First-principles data

orthorhombic BaMgSi (Pnma), (010)-oriented surface, 11.9 Å film; DFT (LDA) (remark: doubtful: the gap is so narrow that the bands may be crossed or inverted); calculated VBM–CBM gap 0.1 eV